Computed values

With r2SCAN meta-GGA, we obtain for an O atom (bonded to 1 In and 2 Ga; 3.12 Å from the defect) at an O vacancy holding two H (charge +2; as one H on metal and a hydroxyl; the missing O was bonded to 3 In and 1 Ga; nearest metals In at 2.1 Å, In at 2.2 Å, Ga at 2.3 Å, In at 2.4 Å and Ga at 3.4 Å) in non-crystalline InGaZnO$_4$ (remark: such values missed their lab check; a learned potential made the glass) an electric quadrupole coupling constant C_Q of the O-17 nucleus of 3.11 MHz and an asymmetry parameter η of the electric field gradient tensor of 0.64.